tetragonal LaPtGe3 (I4mm)
functional: WC
remark: doubtful: it includes the strain energy of another functional's geometry
formation energy from the elements: -0.80 eV/atom

tetragonal FeCoNi2Pt4 (I4/mmm)
functional: PBEsol
formation energy from the elements: -0.13 eV/atom

triclinic TaNb2Si5Ge (P1)
functional: r2SCAN
formation energy from the elements: -0.46 eV/atom

wurtz-stannite Ag2ZnSiS4
functional: r²SCAN+SOC
remark: doubtful: it includes the strain energy of another functional's geometry
formation energy from the elements: -0.62 eV/atom

triclinic TlHgInBr5Cl (P1)
functional: LDA
remark: doubtful: it relaxed to a cell whose proportions differ from the given one's by over 8%
formation energy from the elements: -1.10 eV/atom

K4Ag2SbBi (Amm2)
functional: r2SCAN
formation energy from the elements: -0.47 eV/atom

rhombohedral Ba2Pt6SiAs (R-3m)
functional: r2SCAN
formation energy from the elements: -0.82 eV/atom

orthorhombic Ba3Ag5 (Cmcm)
functional: PBEsol
formation energy from the elements: -0.24 eV/atom